We ran PET-MAD-S 1.6 (machine-learned potential) on BiLiH6 (No. 149) (remark: without LO-TO splitting) and found that its maximum zone-center phonon frequency (no LO-TO splitting) is 1628 cm-1. We ran HSE06+D3 on GaSeI (P21/m) (remark: without LO-TO splitting) and found that its maximum zone-center phonon frequency (no LO-TO splitting) is 296 cm-1. When TiHf2S2Se4 (No. 156) (under biaxial strain of -4.5% in the (0001) plane, other dimensions fixed) is calculated with rVV10 (remark: without LO-TO splitting), the maximum zone-center phonon frequency (no LO-TO splitting) is 337 cm-1. We ran r2SCAN on GaAl2B2N5 (Cm) (+5.4% shear strain between [001] and [010]) (remark: without LO-TO splitting) and found that its maximum zone-center phonon frequency (no LO-TO splitting) is 1017 cm-1.